Simulation summary

compound; space group; system; theory; remark; result
α-LiAlO2; R-3m; at 6 GPa; r2SCAN+D3(BJ); -; hole eff. mass (directional harmonic avg.) 1.682 m_e
ordered Zr₀.₅Ti₀.₅O₂; P2₁/m, no. 11; under an applied pressure of 6 GPa; GGA-PBEsol; doubtful: the cell's symmetry or starting geometry may have kept it from a lower structure; hole eff. mass (directional harmonic avg.) 2.798 m_e
anatase-type O₂Sn; -; -; SCAN; -; hole eff. mass (directional harmonic avg.) 3.027 m_e
BaBiClO₂; Cmcm, no. 63; -; LDA; -; hole eff. mass (directional harmonic avg.) 2.511 m_e
Al₃BN₆Sc₂; P3m1, no. 156; -; GGA-PBE; -; hole eff. mass (directional harmonic avg.) 1.654 m_e
alpha-Ge₃N₄; -; uniaxial [0001] strain of +3.6%; LDA; -; hole eff. mass (directional harmonic avg.) 1.563 m_e
AsO₈PSc₂; I4̄m2, no. 119; (001) in-plane biaxial strain of -0.75%; GGA-PBEsol; -; "hole eff. mass (directional harmonic avg.) 2.826 m_e; energy difference ΔE with respect to the unstrained lattice 1.115 meV/atom; mean in-plane stress σ∥ (positive = tensile) -1.948 GPa"
HfO₄Sn; Pmma, no. 51; (100) in-plane biaxial strain of -3%; GGA-PBEsol; -; "hole eff. mass (directional harmonic avg.) 3.557 m_e; energy difference ΔE with respect to the unstrained lattice 25.87 meV/atom; mean in-plane stress σ∥ (positive = tensile) -7.037 GPa"
CdO₆TaV; P1̄, no. 2; P1̄ configuration, 67% heteroatomic pairs; PBE+U; doubtful; hole eff. mass (directional harmonic avg.) 1.438 m_e
InTe; -; isolated sheet, isotropic in-plane strain of +0.5%; GGA-PBE; -; "hole eff. mass (directional harmonic avg.) 2.773 m_e; energy difference ΔE with respect to the unstrained lattice 0.222 meV/atom; mean in-plane stress (σxx + σyy)/2 (negative in compression) 0.257 N/m"
beta-NaS; -; (112̄0) in-plane biaxial strain of +3%; PBE+D3; doubtful; hole eff. mass (directional harmonic avg.) 0.925 m_e
ScGa2AlN4; P3m1; -; WC; -; hole eff. mass (directional harmonic avg.) 0.570 m_e
Cd₂Mg₃Te₈Zn₃; Cmm2, no. 35; -; r²SCAN; -; hole eff. mass (directional harmonic avg.) 0.322 m_e
ordered Cd₀.₅Zn₀.₅S; Ima2, no. 46; -; r²SCAN; -; hole eff. mass (directional harmonic avg.) 0.416 m_e
AlAsInP; R3m, no. 160; (0001) in-plane biaxial strain of -0.5%; r²SCAN; -; hole eff. mass (directional harmonic avg.) 0.212 m_e
GaO₆Sc₃; R3, no. 146; under an applied pressure of 20 GPa; LDA; -; hole eff. mass (directional harmonic avg.) 1.046 m_e
cubic RbPbBr3; Pm-3m; on the lattice of CsPbBr3; GGA-PBEsol; -; hole eff. mass (directional harmonic avg.) 0.131 m_e
SnPtS4; P2/m; -; rev-vdW-DF2; -; hole eff. mass (directional harmonic avg.) 0.461 m_e
SrSnS3; P63mc; -; r²SCAN; -; hole eff. mass (directional harmonic avg.) 0.696 m_e
CuF₂; -; isolated sheet, isotropic in-plane strain of +1.2%; r²SCAN; -; "hole eff. mass (directional harmonic avg.) 3.199 m_e; max. atomic spin moment ms 0.755 Bohr magnetons; energy difference ΔE with respect to the unstrained lattice 0.791 meV/atom; mean in-plane stress (σxx + σyy)/2 (negative in compression) 0.641 N/m"
In2Al2S5O; C2; +1% uniaxial strain along [100]; r²SCAN; -; "hole eff. mass (directional harmonic avg.) 0.666 m_e; energy difference ΔE with respect to the unstrained lattice 0.562 meV/atom; σ_uniaxial (tensile > 0) 0.994 GPa"
InSc5N6; Cm; -; GGA-PBE; -; hole eff. mass (directional harmonic avg.) 0.423 m_e
Mg₂O₈Ti₃; P6₃mc, no. 186; at the lattice parameters of Mg₂Zr₃O₈; r2SCAN+rVV10; doubtful; hole eff. mass (directional harmonic avg.) 6.555 m_e
rock-salt HRb; -; (001) in-plane biaxial strain of -3%; LDA; -; "hole eff. mass (directional harmonic avg.) 0.711 m_e; energy difference ΔE with respect to the unstrained lattice 6.082 meV/atom; mean in-plane stress σ∥ (positive = tensile) -1.388 GPa"
ordered AlP₀.₈As₀.₂; R3m, no. 160; -; GGA-PBE; -; hole eff. mass (directional harmonic avg.) 0.365 m_e
AlAs₃Ga₂; P3m1, no. 156; (0001) biaxial strain, ε∥ = -2.25%, ε⊥ = 0; RPBE+D3(BJ); -; hole eff. mass (directional harmonic avg.) 0.158 m_e
CdO₇Si₂Ti; C2, no. 5; -; r²SCAN; doubtful; hole eff. mass (directional harmonic avg.) 2.774 m_e
Cs2HgF4; I4/mmm; at 2 GPa; GLLB-SC; -; hole eff. mass (directional harmonic avg.) 0.810 m_e
SnSi7C8; Pm; -; TPSS; -; hole eff. mass (directional harmonic avg.) 0.646 m_e
AlNaTe₂; I4/mcm, no. 140; (001) in-plane biaxial strain of -1.5%; GGA-PBEsol; doubtful; hole eff. mass (directional harmonic avg.) 0.457 m_e
YGa2InN4; P2/m; -; GGA-PBE; -; hole eff. mass (directional harmonic avg.) 0.672 m_e
ordered In₀.₅Al₀.₅N; Cm, no. 8; uniaxial [100] strain of -1.5%; RPBE; -; "hole eff. mass (directional harmonic avg.) 0.362 m_e; energy difference ΔE with respect to the unstrained lattice 1.994 meV/atom; σ_uniaxial (tensile > 0) -3.064 GPa"